* amorphous SiBCN network in which 8% of the atoms are hydrogen (simulation cell Si28B24N54C8H10), reaction Si-N + CH3OH → Si-OCH3 + H-N of one molecule with one Si-N bond, at one 1.84 Å bond picked for a low transition state and for a low product, with the attacked Si bonded to 4 N, and the leaving N to 3 Si at angles of 108° and 129° to the bond, before the molecule comes: r²SCAN+rVV10 (remark: the glass is a bond-switching model) Bader atomic charge Q of the attacked silicon centre 3.05 e, net atomic charge of the leaving N from Bader analysis -2.28 e